Calculations on N on O's site next to interstitial Li in monoclinic HfO2 [P21/c] (charge -1, spin 1/2, on the O site with 4 Hf at a mean 2.20 Å, about C1 symmetry, nucleus: Hf with 6 O at 2.07 to 2.30 Å, 1 N at 2.16 Å and 1 Li at 2.68 Å, 3.34 Å from the atom with the most spin) with hybrid DFT (HSE06) (remark: hardly checked against measurements for such a metal; this charge is never the stable one; the orbital term is left out, and may be large; the isotropic part lacks core polarization) yield an isotropic ¹⁷⁷Hf hyperfine coupling a of -10.0 MHz and an axial ¹⁷⁷Hf hyperfine coupling b (A∥ = a + 2b) of 4.76 MHz.